Task: estimate the DFT-PBE result for the (110) surface of B2 ScAg (Pm-3m) (7.2 Å film) (remark: doubtful: it includes the strain energy of another functional's geometry).
Answer: surface energy σ 1.14 J/m²

Q: What does DFT-PBE give for C-type lutetium pyrosilicate(110) surface (10.6 Å slab)?
A: The electron affinity χ is 2.47 eV.

Task: estimate the DFT-PBE result for a neutral vacancy on the O sublattice (V_O) (next to 2 Al and 2 Co) in orthorhombic Co3Al2GeO8 (#44) (28-atom host supercell, chemical potentials taken from the elemental phases) (remark: doubtful: it includes the strain energy of another functional's geometry).
Answer: defect formation energy 4.82 eV

Q: What does DFT-PBEsol give for cubic Ba6N2AsP (#225) (remark: doubtful: the cell and its end members may not have kept one structure)?
A: The energy relative to the composition-weighted average of Ba3NAs and Ba3NP in their Pm-3m forms is 0.458 meV atom⁻¹.

Task: estimate the DFT (LDA) result for trigonal CdZn5Se6 (#156).
Answer: atomic volume 22.4 Å^3/atom

Task: estimate the hybrid DFT (HSE06) result for the (010) surface of ScAlN2 (Pna21) (3.4 Å film).
Answer: calculated VBM–CBM gap 3.03 eV

Q: What does DFT-PBE give for Ga incorporated on the In sublattice (Ga_In) (6-fold site) in trigonal Ni2In3 (#164) (substituted fraction x = 1/18)?
A: The a is 4.399 Å, the lattice parameter c is 5.383 Å, the mean dopant–neighbour distance over the 6 closest atoms is 2.529 Å and the atomic volume change ΔΩ/Ω_0 is -1.270 %.

Q: What does DFT (r2SCAN) give for I incorporated on the Te sublattice (I_Te) (site 3 of 7) in trigonal GeSc2Sb2Te7 (#156) (substituted fraction x = 1/21) (remark: doubtful: it includes the strain energy of another functional's geometry)?
A: The ΔE_sub is 0.00 eV.

Q: What does MACE-MPA-0 (machine-learned potential) give for rhombohedral RuCuAl4 (#166)?
A: The atomic volume is 16.7 Å^3/atom.

Q: What does PBEsol+D3(BJ) give for trigonal Cd2SSe(11-20) surface (#156) (4.3 Å slab) (remark: doubtful: it includes the strain energy of another functional's geometry)?
A: The surface energy σ is 0.47 J/m².

Task: estimate the DFT-PBE result for tetragonal Li2HgI4 (#111).
Answer: enthalpy of formation -0.94 eV/atom

Task: estimate the DFT-PBE result for the (11-20) surface of AlB2-type VB2 (P6/mmm) (6.0 Å film).
Answer: calculated VBM–CBM gap 0.00 eV
Experimentally, bulk VB2 (P6/mmm) has a band gap of 0 eV (a metal, no gap).

Q: What does rev-vdW-DF2 give for a two-dimensional structure of monoclinic SnPtS2Se2 (#6) (2 monolayers)?
A: The cleavage energy E_cl is 0.42 J/m².

Task: estimate the DFT (LDA) result for trigonal FeCoNi(11-20) surface (#156) (6.1 Å slab) (remark: doubtful: it includes the strain energy of another functional's geometry).
Answer: surface energy σ 3.25 J/m²

Task: estimate the DFT-PBE result for trigonal ZrTiVN3(11-20) surface (#156) (6.1 Å slab).
Answer: electron work function 2.83 eV

Task: estimate the DFT (r2SCAN) result for monoclinic Al4P3As(010) surface (#8) (5.9 Å slab).
Answer: surface energy σ 1.05 J/m²